Compound, Symmetry, Functional, Remark, Result
CaSe, F-43m, DFT-PBEsol, -, max. Γ phonon freq. (computed cell) 223.8 cm^-1
Ge3TiO8, "P2/m, monoclinic", DFT-PBEsol, without LO-TO splitting, highest Γ-point phonon frequency 809 cm^-1
lithium hexafluorobismuthate, "P312, trigonal", DFT-HSE06, -, calculated smallest valence-to-conduction band gap at the same k-point 5.365 eV
CdHg5S4Se2, "P1, triclinic", r2SCAN+D3(BJ), -, hole eff. mass (directional harmonic avg.) 0.806 m0; polycrystalline shear modulus in the Voigt-Reuss-Hill approximation 15.17 GPa; Young's modulus (Voigt–Reuss–Hill average) 38.62 GPa; max. Γ phonon freq. (computed cell) 351.2 cm^-1; VRH Poisson's ratio 0.273; aggregate compressional wave velocity V_P 2.474 km/s